Relaxed structures from a DFT study of Ru on Nb's site at the 1/2⟨111⟩ 71° mixed dislocation in Nb (Im-3m)

They can include metastable forms and reference structures, such as a clean host or a free molecule. Learned potentials proposed many of the starting structures, and made any amorphous part.

The defect in the dipole's cell (Nb413Ru), relaxed in PBEsol with the first 225 atoms held:
414
Lattice="30.7444 0 -0.4724 1.2565 27.8429 0.4441 0 0 8.5031" pbc="T T T"
Nb 26.394 3.085 -0.128
Nb 18.149 3.307 -0.14
Nb 22.319 5.407 -0.131
Nb 30.457 5.461 -0.126
Nb 26.357 7.661 -0.135
Nb 18.396 7.866 -0.108
Nb 14.752 10.514 -0.018
Nb 10.872 8.431 0.123
Nb 10.966 13.136 0.099
Nb 14.827 15.341 0.065
Nb 7.105 10.689 0.186
Nb 3.557 7.941 0.307
Nb 3.998 3.44 0.402
Nb 8.165 5.905 0.442
Nb 8.289 1.437 0.559
Nb 16.674 1.158 0.729
Nb 12.51 3.631 0.707
Nb 20.915 3.177 0.809
Nb 29.146 3.159 0.826
Nb 25.023 5.361 0.81
Nb 16.885 5.607 0.83
Nb 29.027 7.71 0.813
Nb 21.031 7.76 0.818
Nb 17.26 10.335 0.872
Nb 13.279 8.176 0.956
Nb 13.538 13.018 1
Nb 9.66 15.501 1.049
Nb 13.57 17.788 1.04
Nb 9.613 20.188 1.047
Nb 13.65 22.444 1.043
Nb 9.574 24.763 1.041
Nb 5.377 26.858 0.972
Nb 9.675 10.825 1.059
Nb 13.706 26.983 1.07
Nb 6.088 8.137 1.176
Nb 2.453 5.571 1.292
Nb 2.664 1.147 1.396
Nb 6.842 3.615 1.421
Nb 11.069 1.441 1.576
Nb 19.48 0.996 1.702
Nb 15.344 3.463 1.724
Nb 11.181 5.919 1.677
Nb 23.657 3.092 1.754
Nb 27.733 5.382 1.756
Nb 19.61 5.498 1.765
Nb 23.688 7.681 1.753
Nb 15.797 7.991 1.822
Nb 19.812 10.186 1.781
Nb 12.248 10.722 1.935
Nb 16.075 12.85 1.887
Nb 8.502 8.416 1.996
Nb 8.373 13.119 2.012
Nb 12.254 15.465 1.982
Nb 16.162 17.668 1.966
Nb 8.328 17.838 1.99
Nb 12.283 20.17 1.993
Nb 16.358 22.355 1.983
Nb 8.236 22.465 1.99
Nb 12.312 24.758 1.993
Nb 16.486 26.857 2.045
Nb 8.168 26.983 1.956
Nb 4.601 10.456 2.142
Nb 0.938 7.81 2.226
Nb 1.182 3.284 2.259
Nb 5.244 5.707 2.257
Nb 5.489 1.309 2.388
Nb 9.678 3.696 2.482
Nb 13.861 1.32 2.578
Nb 26.394 3.085 2.706
Nb 18.149 3.307 2.694
Nb 22.319 5.407 2.704
Nb 30.457 5.461 2.708
Nb 14.103 5.736 2.703
Nb 26.357 7.661 2.7
Nb 18.396 7.866 2.727
Nb 14.752 10.515 2.816
Nb 10.966 13.136 2.933
Nb 14.827 15.341 2.9
Nb 10.952 17.855 2.938
Nb 14.94 20.092 2.929
Nb 10.946 22.489 2.937
Nb 6.821 24.687 2.921
Nb 15.053 24.675 2.938
Nb 10.939 27.037 2.932
Nb 10.872 8.432 2.958
Nb 7.105 10.689 3.02
Nb 3.557 7.941 3.141
Nb 3.998 3.44 3.236
Nb 8.165 5.905 3.276
Nb 8.289 1.437 3.393
Nb 12.509 3.631 3.541
Nb 16.674 1.158 3.563
Nb 20.915 3.177 3.643
Nb 25.023 5.361 3.644
Nb 29.027 7.71 3.647
Nb 29.146 3.159 3.66
Nb 16.885 5.607 3.665
Nb 21.031 7.76 3.652
Nb 17.26 10.335 3.706
Nb 13.28 8.177 3.79
Nb 13.538 13.018 3.834
Nb 5.377 26.858 3.806
Nb 9.676 10.825 3.894
Nb 9.66 15.501 3.884
Nb 13.57 17.788 3.875
Nb 9.613 20.188 3.881
Nb 13.65 22.444 3.878
Nb 9.574 24.763 3.875
Nb 13.706 26.983 3.904
Nb 6.088 8.137 4.011
Nb 2.453 5.571 4.126
Nb 2.664 1.147 4.23
Nb 6.842 3.615 4.256
Nb 11.069 1.441 4.411
Nb 19.48 0.996 4.537
Nb 11.181 5.919 4.512
Nb 23.656 3.092 4.588
Nb 15.344 3.463 4.558
Nb 27.733 5.382 4.591
Nb 19.61 5.498 4.599
Nb 23.688 7.681 4.587
Nb 19.812 10.186 4.616
Nb 15.797 7.991 4.657
Nb 16.075 12.85 4.722
Nb 8.502 8.416 4.83
Nb 12.248 10.722 4.769
Nb 8.373 13.119 4.846
Nb 12.254 15.465 4.816
Nb 16.162 17.668 4.8
Nb 8.328 17.838 4.824
Nb 12.283 20.17 4.828
Nb 16.358 22.355 4.817
Nb 8.236 22.465 4.825
Nb 12.312 24.758 4.828
Nb 8.168 26.983 4.79
Nb 16.486 26.857 4.879
Nb 4.601 10.456 4.977
Nb 1.182 3.284 5.094
Nb 5.244 5.707 5.091
Nb 0.938 7.81 5.06
Nb 5.489 1.309 5.222
Nb 9.678 3.696 5.316
Nb 13.861 1.319 5.412
Nb 26.393 3.085 5.54
Nb 18.149 3.307 5.528
Nb 22.319 5.407 5.538
Nb 30.457 5.461 5.543
Nb 14.103 5.736 5.537
Nb 26.357 7.661 5.534
Nb 18.396 7.866 5.561
Nb 14.752 10.514 5.65
Nb 14.827 15.341 5.734
Nb 10.872 8.432 5.792
Nb 10.966 13.136 5.768
Nb 10.952 17.856 5.772
Nb 14.94 20.092 5.763
Nb 10.947 22.489 5.772
Nb 6.821 24.687 5.755
Nb 15.053 24.675 5.772
Nb 10.939 27.037 5.767
Nb 7.105 10.689 5.855
Nb 3.557 7.941 5.976
Nb 3.998 3.44 6.071
Nb 8.165 5.905 6.11
Nb 8.289 1.437 6.228
Nb 16.674 1.158 6.397
Nb 12.51 3.63 6.376
Nb 20.914 3.177 6.478
Nb 29.146 3.159 6.495
Nb 25.023 5.361 6.478
Nb 16.885 5.607 6.499
Nb 29.027 7.71 6.481
Nb 21.031 7.76 6.487
Nb 17.26 10.335 6.54
Nb 13.28 8.177 6.625
Nb 5.377 26.858 6.64
Nb 9.676 10.825 6.728
Nb 13.538 13.018 6.668
Nb 9.66 15.502 6.718
Nb 13.57 17.788 6.709
Nb 9.613 20.188 6.715
Nb 13.65 22.444 6.712
Nb 9.574 24.763 6.71
Nb 13.706 26.983 6.739
Nb 6.088 8.137 6.845
Nb 2.453 5.571 6.96
Nb 2.664 1.147 7.064
Nb 6.842 3.615 7.09
Nb 11.069 1.441 7.245
Nb 11.181 5.919 7.346
Nb 19.48 0.996 7.371
Nb 23.656 3.092 7.422
Nb 15.344 3.463 7.393
Nb 27.733 5.382 7.425
Nb 19.61 5.498 7.433
Nb 23.687 7.681 7.422
Nb 19.812 10.186 7.45
Nb 15.797 7.991 7.491
Nb 12.248 10.722 7.603
Nb 16.075 12.85 7.556
Nb 16.162 17.668 7.634
Nb 8.168 26.983 7.624
Nb 8.502 8.416 7.665
Nb 8.373 13.119 7.68
Nb 12.254 15.465 7.651
Nb 8.328 17.838 7.658
Nb 12.283 20.17 7.662
Nb 16.358 22.355 7.652
Nb 8.236 22.465 7.659
Nb 12.312 24.758 7.662
Nb 16.486 26.857 7.713
Nb 4.601 10.456 7.811
Nb 1.182 3.284 7.928
Nb 5.244 5.707 7.926
Nb 0.938 7.81 7.894
Nb 5.489 1.31 8.056
Nb 13.861 1.32 8.246
Nb 9.678 3.696 8.15
Nb 14.103 5.736 8.371
Nb 10.952 17.855 8.606
Nb 14.94 20.092 8.598
Nb 10.947 22.489 8.606
Nb 6.821 24.687 8.589
Nb 15.053 24.675 8.607
Nb 10.939 27.037 8.601
Nb 22.266 0.867 -0.16
Nb 30.168 14.881 -0.202
Nb 30.586 0.982 -0.063
Nb 22.403 10.068 -0.128
Nb 30.251 10.11 -0.138
Nb 26.308 12.357 -0.138
Nb 18.603 12.677 -0.054
Nb 22.44 14.848 -0.079
Nb 18.722 17.52 0.044
Nb 19.073 22.245 0.084
Nb 3.262 12.771 0.234
Nb 23.441 24.227 0.196
Nb 19.289 26.698 0.182
Nb 27.75 21.872 0.434
Nb 27.677 26.389 0.351
Nb 28.881 17.128 0.737
Nb 25.031 0.805 0.812
Nb 25.018 9.999 0.808
Nb 28.901 12.422 0.795
Nb 21.147 12.518 0.85
Nb 24.999 14.729 0.813
Nb 25.153 19.464 0.766
Nb 21.242 17.353 0.935
Nb 17.376 15.182 0.969
Nb 5.72 17.739 1.05
Nb 17.575 19.983 1.023
Nb 21.838 22.118 1.038
Nb 5.512 22.388 1.04
Nb 1.207 24.39 0.981
Nb 5.803 12.967 1.114
Nb 1.67 19.909 1.076
Nb 17.813 24.548 1.052
Nb 1.967 15.079 1.154
Nb 22.104 26.538 1.164
Nb 2.08 10.263 1.253
Nb 26.285 24.131 1.261
Nb 30.467 26.519 1.356
Nb 30.711 22.114 1.488
Nb 31.381 17.394 1.605
Nb 27.587 14.733 1.732
Nb 27.503 19.393 1.693
Nb 27.798 0.856 1.786
Nb 27.642 10.014 1.755
Nb 23.718 12.397 1.766
Nb 23.743 17.163 1.814
Nb 19.907 15.011 1.865
Nb 20.182 19.861 1.929
Nb 4.503 15.27 2.041
Nb 4.288 20.04 1.994
Nb 24.746 21.938 2.047
Nb 20.611 24.395 2.016
Nb 4.035 24.561 1.962
Nb 0.726 12.576 2.18
Nb 24.902 26.403 2.164
Nb 29.11 24.201 2.319
Nb 30.178 14.872 2.64
Nb 29.885 19.691 2.567
Nb 22.266 0.867 2.674
Nb 22.404 10.068 2.707
Nb 30.252 10.107 2.696
Nb 26.309 12.354 2.693
Nb 26.299 17.043 2.687
Nb 30.587 0.985 2.771
Nb 18.603 12.677 2.781
Nb 22.439 14.851 2.754
Nb 22.712 19.697 2.802
Nb 2.549 26.694 2.82
Nb 18.72 17.522 2.877
Nb 6.942 20.138 2.933
Nb 19.077 22.244 2.917
Nb 2.771 22.276 2.931
Nb 7.068 15.429 2.952
Nb 3.155 17.584 2.969
Nb 23.446 24.225 3.029
Nb 19.29 26.698 3.016
Nb 3.266 12.77 3.068
Nb 27.68 26.394 3.184
Nb 27.77 21.898 3.297
Nb 25.031 0.805 3.648
Nb 25.019 9.999 3.643
Nb 28.903 12.419 3.633
Nb 25.001 14.728 3.644
Nb 28.87 17.145 3.558
Nb 25.148 19.455 3.621
Nb 21.147 12.519 3.686
Nb 17.377 15.183 3.805
Nb 21.239 17.351 3.771
Nb 1.21 24.395 3.815
Nb 5.803 12.967 3.949
Nb 5.721 17.739 3.887
Nb 1.68 19.905 3.911
Nb 17.58 19.983 3.857
Nb 21.843 22.123 3.868
Nb 5.512 22.388 3.875
Nb 17.814 24.548 3.887
Nb 1.969 15.078 3.988
Nb 22.107 26.536 3.999
Nb 2.08 10.261 4.087
Nb 26.289 24.129 4.092
Nb 30.471 26.523 4.191
Nb 30.705 22.119 4.324
Nb 31.375 17.387 4.444
Nb 27.799 0.856 4.621
Nb 27.643 10.014 4.59
Nb 23.719 12.398 4.6
Nb 27.602 14.733 4.566
Nb 27.504 19.385 4.605
Nb 19.908 15.012 4.7
Nb 23.741 17.169 4.653
Nb 20.192 19.864 4.77
Nb 4.289 20.039 4.83
Nb 20.612 24.399 4.849
Nb 4.034 24.562 4.797
Nb 4.503 15.268 4.876
Nb 24.733 21.937 4.884
Nb 0.728 12.576 5.014
Nb 24.906 26.401 5
Nb 29.105 24.199 5.152
Nb 29.902 19.694 5.42
Nb 22.266 0.868 5.51
Nb 22.404 10.07 5.541
Nb 30.254 10.108 5.532
Nb 26.31 12.358 5.529
Nb 30.172 14.876 5.468
Nb 26.282 17.033 5.524
Nb 30.587 0.985 5.606
Nb 18.604 12.678 5.615
Nb 22.444 14.855 5.589
Nb 22.732 19.704 5.643
Nb 18.723 17.521 5.713
Nb 2.55 26.695 5.656
Nb 7.069 15.429 5.787
Nb 3.15 17.585 5.804
Nb 6.943 20.138 5.767
Nb 19.077 22.245 5.751
Nb 2.766 22.275 5.762
Nb 3.265 12.768 5.905
Nb 23.444 24.23 5.859
Nb 19.289 26.7 5.85
Nb 27.681 26.391 6.017
Nb 27.772 21.838 6.185
Nb 28.851 17.173 6.411
Nb 25.032 0.805 6.482
Nb 25.02 10 6.477
Nb 28.903 12.421 6.462
Nb 21.149 12.52 6.52
Nb 25.005 14.736 6.486
Nb 25.206 19.493 6.501
Nb 17.376 15.182 6.639
Nb 21.241 17.359 6.604
Nb 1.207 24.394 6.647
Nb 5.719 17.739 6.719
Nb 17.576 19.983 6.69
Nb 21.834 22.122 6.699
Nb 5.511 22.388 6.708
Nb 17.814 24.549 6.721
Nb 5.803 12.967 6.784
Nb 1.967 15.074 6.821
Nb 1.673 19.903 6.753
Nb 22.105 26.538 6.832
Nb 2.081 10.26 6.922
Nb 26.288 24.124 6.923
Nb 30.467 26.52 7.024
Nb 30.706 22.12 7.161
Nb 31.374 17.391 7.277
Nb 27.642 10.014 7.423
Nb 23.719 12.399 7.434
Nb 27.593 14.735 7.401
Ru 27.524 19.295 7.393
Nb 27.798 0.854 7.456
Nb 19.907 15.011 7.533
Nb 23.748 17.173 7.487
Nb 20.177 19.864 7.599
Nb 4.032 24.56 7.63
Nb 4.503 15.27 7.711
Nb 4.293 20.04 7.663
Nb 24.687 21.974 7.718
Nb 20.611 24.396 7.685
Nb 24.904 26.403 7.832
Nb 0.724 12.579 7.85
Nb 29.096 24.191 7.986
Nb 29.857 19.694 8.215
Nb 26.311 17.063 8.346
Nb 22.715 19.699 8.466
Nb 2.549 26.693 8.49
Nb 7.069 15.429 8.621
Nb 3.153 17.589 8.639
Nb 6.945 20.138 8.603
Nb 2.772 22.275 8.6

The defect in the dipole's cell (Nb413Ru), relaxed in PBEsol with the first 228 atoms held:
414
Lattice="30.7444 0 -0.4724 1.2565 27.8429 0.4441 0 0 8.5031" pbc="T T T"
Nb 22.261 0.869 -0.158
Nb 30.589 0.987 -0.059
Nb 26.394 3.085 -0.128
Nb 18.149 3.307 -0.14
Nb 18.396 7.866 -0.108
Nb 14.752 10.514 -0.018
Nb 10.872 8.431 0.123
Nb 10.966 13.136 0.099
Nb 14.827 15.341 0.065
Nb 19.083 22.246 0.083
Nb 19.292 26.697 0.184
Nb 3.998 3.44 0.402
Nb 8.165 5.905 0.442
Nb 27.678 26.411 0.353
Nb 8.289 1.437 0.559
Nb 16.674 1.158 0.729
Nb 12.51 3.631 0.707
Nb 25.028 0.812 0.815
Nb 20.915 3.177 0.809
Nb 29.146 3.159 0.826
Nb 16.885 5.607 0.83
Nb 13.279 8.176 0.956
Nb 13.538 13.018 1
Nb 9.66 15.501 1.049
Nb 13.57 17.788 1.04
Nb 9.613 20.188 1.047
Nb 5.512 22.385 1.038
Nb 13.65 22.444 1.043
Nb 9.574 24.763 1.041
Nb 5.377 26.858 0.972
Nb 9.675 10.825 1.059
Nb 17.818 24.546 1.054
Nb 13.706 26.983 1.07
Nb 6.088 8.137 1.176
Nb 22.105 26.534 1.169
Nb 2.664 1.147 1.396
Nb 6.842 3.615 1.421
Nb 30.477 26.536 1.359
Nb 11.069 1.441 1.576
Nb 19.48 0.996 1.702
Nb 15.344 3.463 1.724
Nb 11.181 5.919 1.677
Nb 27.798 0.863 1.791
Nb 23.657 3.092 1.754
Nb 19.61 5.498 1.765
Nb 15.797 7.991 1.822
Nb 12.248 10.722 1.935
Nb 16.075 12.85 1.887
Nb 8.502 8.416 1.996
Nb 8.373 13.119 2.012
Nb 12.254 15.465 1.982
Nb 16.162 17.668 1.966
Nb 8.328 17.838 1.99
Nb 12.283 20.17 1.993
Nb 16.358 22.355 1.983
Nb 8.236 22.465 1.99
Nb 20.622 24.391 2.023
Nb 4.041 24.561 1.959
Nb 12.312 24.758 1.993
Nb 16.486 26.857 2.045
Nb 8.168 26.983 1.956
Nb 24.898 26.41 2.17
Nb 1.182 3.284 2.259
Nb 5.244 5.707 2.257
Nb 5.489 1.309 2.388
Nb 9.678 3.696 2.482
Nb 13.861 1.32 2.578
Nb 22.261 0.869 2.677
Nb 26.394 3.085 2.706
Nb 18.149 3.307 2.694
Nb 14.103 5.736 2.703
Nb 18.396 7.866 2.727
Nb 30.589 0.987 2.775
Nb 14.752 10.515 2.816
Nb 2.558 26.698 2.823
Nb 10.966 13.136 2.933
Nb 14.827 15.341 2.9
Nb 10.952 17.855 2.938
Nb 6.943 20.136 2.934
Nb 14.94 20.092 2.929
Nb 19.083 22.246 2.917
Nb 10.946 22.489 2.937
Nb 6.821 24.687 2.921
Nb 15.053 24.675 2.938
Nb 10.939 27.037 2.932
Nb 10.872 8.432 2.958
Nb 19.292 26.697 3.019
Nb 3.998 3.44 3.236
Nb 27.678 26.411 3.187
Nb 8.165 5.905 3.276
Nb 8.289 1.437 3.393
Nb 12.509 3.631 3.541
Nb 25.028 0.812 3.649
Nb 16.674 1.158 3.563
Nb 20.915 3.177 3.643
Nb 29.146 3.159 3.66
Nb 16.885 5.607 3.665
Nb 13.28 8.177 3.79
Nb 13.538 13.018 3.834
Nb 5.377 26.858 3.806
Nb 9.676 10.825 3.894
Nb 9.66 15.501 3.884
Nb 13.57 17.788 3.875
Nb 9.613 20.188 3.881
Nb 5.512 22.385 3.873
Nb 13.65 22.444 3.878
Nb 17.818 24.546 3.888
Nb 9.574 24.763 3.875
Nb 13.706 26.983 3.904
Nb 6.088 8.137 4.011
Nb 22.105 26.534 4.003
Nb 2.664 1.147 4.23
Nb 30.477 26.536 4.193
Nb 6.842 3.615 4.256
Nb 11.069 1.441 4.411
Nb 19.48 0.996 4.537
Nb 11.181 5.919 4.512
Nb 27.798 0.863 4.625
Nb 23.656 3.092 4.588
Nb 15.344 3.463 4.558
Nb 19.61 5.498 4.599
Nb 15.797 7.991 4.657
Nb 16.075 12.85 4.722
Nb 8.502 8.416 4.83
Nb 12.248 10.722 4.769
Nb 8.373 13.119 4.846
Nb 12.254 15.465 4.816
Nb 16.162 17.668 4.8
Nb 8.328 17.838 4.824
Nb 12.283 20.17 4.828
Nb 16.358 22.355 4.817
Nb 8.236 22.465 4.825
Nb 4.041 24.561 4.794
Nb 12.312 24.758 4.828
Nb 8.168 26.983 4.79
Nb 20.622 24.391 4.857
Nb 16.486 26.857 4.879
Nb 24.898 26.41 5.004
Nb 1.182 3.284 5.094
Nb 5.244 5.707 5.091
Nb 5.489 1.309 5.222
Nb 9.678 3.696 5.316
Nb 13.861 1.319 5.412
Nb 22.261 0.869 5.511
Nb 26.393 3.085 5.54
Nb 18.149 3.307 5.528
Nb 14.103 5.736 5.537
Nb 30.589 0.987 5.609
Nb 18.396 7.866 5.561
Nb 14.752 10.514 5.65
Nb 14.827 15.341 5.734
Nb 2.558 26.697 5.657
Nb 10.872 8.432 5.792
Nb 10.966 13.136 5.768
Nb 10.952 17.856 5.772
Nb 6.943 20.136 5.768
Nb 14.94 20.092 5.763
Nb 19.083 22.246 5.752
Nb 10.947 22.489 5.772
Nb 6.821 24.687 5.755
Nb 15.053 24.675 5.772
Nb 10.939 27.037 5.767
Nb 19.292 26.697 5.853
Nb 27.678 26.411 6.021
Nb 3.998 3.44 6.071
Nb 8.165 5.905 6.11
Nb 8.289 1.437 6.228
Nb 16.674 1.158 6.397
Nb 12.51 3.63 6.376
Nb 25.028 0.812 6.483
Nb 20.914 3.177 6.478
Nb 29.146 3.159 6.495
Nb 16.885 5.607 6.499
Nb 13.28 8.177 6.625
Nb 5.377 26.858 6.64
Nb 9.676 10.825 6.728
Nb 13.538 13.018 6.668
Nb 9.66 15.502 6.718
Nb 13.57 17.788 6.709
Nb 9.613 20.188 6.715
Nb 5.512 22.385 6.707
Nb 13.65 22.444 6.712
Nb 17.818 24.546 6.722
Nb 9.574 24.763 6.71
Nb 13.706 26.983 6.739
Nb 6.088 8.137 6.845
Nb 22.105 26.534 6.838
Nb 30.477 26.536 7.027
Nb 2.664 1.147 7.064
Nb 6.842 3.615 7.09
Nb 11.069 1.441 7.245
Nb 11.181 5.919 7.346
Nb 19.48 0.996 7.371
Nb 23.656 3.092 7.422
Nb 15.344 3.463 7.393
Nb 19.61 5.498 7.433
Nb 27.798 0.863 7.459
Nb 15.797 7.991 7.491
Nb 12.248 10.722 7.603
Nb 16.075 12.85 7.556
Nb 16.162 17.668 7.634
Nb 4.041 24.561 7.628
Nb 8.168 26.983 7.624
Nb 8.502 8.416 7.665
Nb 8.373 13.119 7.68
Nb 12.254 15.465 7.651
Nb 8.328 17.838 7.658
Nb 12.283 20.17 7.662
Nb 16.358 22.355 7.652
Nb 8.236 22.465 7.659
Nb 20.622 24.391 7.691
Nb 12.312 24.758 7.662
Nb 16.486 26.857 7.713
Nb 24.898 26.41 7.838
Nb 1.182 3.284 7.928
Nb 5.244 5.707 7.926
Nb 5.489 1.31 8.056
Nb 13.861 1.32 8.246
Nb 9.678 3.696 8.15
Nb 14.103 5.736 8.371
Nb 2.558 26.698 8.491
Nb 10.952 17.855 8.606
Nb 6.943 20.136 8.602
Nb 14.94 20.092 8.598
Nb 10.947 22.489 8.606
Nb 6.821 24.687 8.589
Nb 15.053 24.675 8.607
Nb 10.939 27.037 8.601
Nb 26.332 12.403 -0.157
Nb 30.131 14.875 -0.213
Nb 22.322 5.408 -0.13
Nb 30.454 5.466 -0.128
Nb 26.36 7.675 -0.134
Nb 22.41 10.068 -0.13
Nb 30.249 10.13 -0.141
Nb 18.603 12.673 -0.059
Nb 18.715 17.518 0.04
Nb 7.105 10.688 0.187
Nb 3.264 12.772 0.24
Nb 23.458 24.221 0.204
Nb 3.554 7.944 0.306
Nb 27.801 21.929 0.47
Nb 28.865 17.142 0.724
Nb 25.025 5.365 0.809
Nb 29.025 7.727 0.811
Nb 21.035 7.759 0.816
Nb 25.024 10.008 0.804
Nb 28.904 12.437 0.792
Nb 21.152 12.514 0.842
Nb 25.011 14.72 0.804
Nb 25.103 19.417 0.786
Nb 17.261 10.334 0.869
Nb 21.226 17.335 0.926
Nb 17.374 15.179 0.969
Nb 17.576 19.987 1.02
Nb 21.865 22.116 1.042
Nb 1.222 24.401 0.982
Nb 5.804 12.965 1.116
Nb 5.718 17.738 1.051
Nb 1.666 19.894 1.081
Nb 1.968 15.073 1.157
Nb 2.45 5.574 1.291
Nb 2.075 10.267 1.253
Nb 26.29 24.149 1.262
Nb 30.721 22.131 1.491
Nb 31.369 17.37 1.607
Nb 27.598 14.73 1.689
Nb 27.476 19.408 1.746
Nb 27.733 5.39 1.755
Nb 23.692 7.687 1.752
Nb 27.642 10.038 1.753
Nb 19.816 10.184 1.778
Nb 23.731 12.396 1.756
Nb 23.734 17.124 1.804
Nb 19.901 15.002 1.856
Nb 20.178 19.861 1.922
Nb 4.5 15.267 2.042
Nb 4.286 20.034 1.996
Nb 4.599 10.456 2.144
Nb 24.783 21.932 2.065
Nb 0.935 7.816 2.225
Nb 0.721 12.589 2.18
Nb 29.122 24.226 2.324
Nb 30.159 14.876 2.64
Nb 29.887 19.697 2.576
Nb 22.321 5.407 2.704
Nb 30.455 5.465 2.706
Nb 26.361 7.673 2.697
Nb 22.408 10.07 2.702
Nb 30.257 10.116 2.703
Nb 26.318 12.371 2.695
Nb 22.43 14.833 2.747
Nb 26.301 17.01 2.686
Nb 18.601 12.673 2.774
Nb 22.698 19.672 2.789
Nb 18.715 17.518 2.872
Nb 2.769 22.271 2.927
Nb 7.105 10.688 3.021
Nb 7.066 15.429 2.952
Nb 3.148 17.584 2.972
Nb 23.457 24.22 3.039
Nb 3.555 7.942 3.14
Nb 3.264 12.767 3.074
Nb 27.798 21.927 3.303
Nb 25.026 5.365 3.645
Nb 29.026 7.722 3.648
Nb 25.02 10.002 3.634
Nb 28.902 12.44 3.628
Nb 25.016 14.717 3.64
Nb 28.862 17.141 3.561
Nb 25.106 19.416 3.617
Nb 21.034 7.761 3.652
Nb 17.261 10.334 3.704
Nb 21.148 12.509 3.676
Nb 17.373 15.179 3.803
Nb 21.223 17.339 3.76
Nb 1.223 24.403 3.816
Nb 5.718 17.738 3.888
Nb 1.668 19.895 3.915
Nb 17.577 19.986 3.854
Nb 21.866 22.115 3.877
Nb 5.804 12.966 3.953
Nb 1.972 15.072 3.987
Nb 2.451 5.572 4.125
Nb 2.079 10.266 4.089
Nb 26.29 24.148 4.097
Nb 30.721 22.133 4.325
Nb 31.364 17.376 4.448
Nb 27.733 5.391 4.59
Nb 23.692 7.687 4.586
Nb 27.651 10.037 4.591
Nb 19.815 10.185 4.613
Nb 23.727 12.4 4.596
Nb 27.599 14.734 4.615
Nb 23.728 17.116 4.644
Nb 27.476 19.408 4.585
Nb 19.901 15.003 4.692
Nb 20.178 19.861 4.758
Nb 4.284 20.034 4.83
Nb 4.499 15.268 4.879
Nb 24.786 21.924 4.901
Nb 4.599 10.454 4.98
Nb 0.718 12.582 5.019
Nb 0.936 7.815 5.059
Nb 29.122 24.226 5.158
Nb 29.885 19.7 5.409
Nb 22.323 5.41 5.538
Nb 30.455 5.465 5.542
Nb 26.361 7.678 5.534
Nb 22.411 10.07 5.538
Nb 30.252 10.121 5.532
Nb 26.316 12.367 5.53
Nb 30.163 14.878 5.476
Nb 26.295 17.011 5.526
Nb 18.601 12.672 5.61
Nb 22.433 14.831 5.576
Nb 22.699 19.671 5.623
Nb 18.715 17.518 5.709
Nb 7.066 15.429 5.786
Nb 3.143 17.579 5.807
Nb 2.769 22.272 5.763
Nb 7.105 10.688 5.856
Nb 3.26 12.771 5.908
Nb 23.458 24.219 5.872
Nb 3.555 7.942 5.976
Nb 27.803 21.933 6.136
Nb 28.851 17.118 6.409
Nb 25.027 5.366 6.478
Nb 29.028 7.725 6.479
Nb 21.035 7.762 6.486
Nb 25.028 10.017 6.478
Nb 17.26 10.334 6.539
Nb 21.148 12.513 6.509
Nb 28.887 12.473 6.48
Nb 25.039 14.717 6.491
Nb 25.103 19.401 6.458
Nb 17.371 15.179 6.635
Nb 21.222 17.335 6.594
Nb 5.716 17.737 6.72
Nb 1.667 19.898 6.749
Nb 17.576 19.986 6.688
Nb 21.866 22.115 6.711
Nb 1.223 24.402 6.65
Nb 5.802 12.966 6.785
Nb 1.957 15.072 6.834
Nb 2.077 10.264 6.921
Nb 26.29 24.149 6.932
Nb 2.451 5.573 6.96
Nb 30.722 22.132 7.161
Nb 31.364 17.378 7.278
Nb 27.733 5.39 7.424
Nb 23.694 7.689 7.419
Nb 27.647 10.037 7.424
Nb 19.815 10.185 7.447
Nb 23.727 12.397 7.428
Ru 27.596 14.73 7.4
Nb 27.471 19.414 7.417
Nb 19.897 15.002 7.527
Nb 23.73 17.122 7.477
Nb 20.177 19.86 7.591
Nb 4.505 15.268 7.711
Nb 4.286 20.033 7.665
Nb 24.786 21.926 7.732
Nb 4.599 10.456 7.814
Nb 0.934 7.817 7.895
Nb 0.721 12.585 7.851
Nb 29.123 24.226 7.993
Nb 29.883 19.687 8.24
Nb 26.313 16.982 8.337
Nb 22.444 14.832 8.404
Nb 22.697 19.674 8.459
Nb 7.07 15.429 8.623
Nb 3.148 17.579 8.641
Nb 2.769 22.27 8.597
